Formula, Space group, System, Method, Result, measured
HgSr, "Pm-3m, #221", -, PBE, formation energy from the elements -0.5 eV/atom, -
AlP, "F-43m, #216", on the lattice of AlAs, PBE, calculated minimum direct band gap 2.097 eV, unstrained AlP (F-43m): smallest direct gap = 3.6 eV (298 K)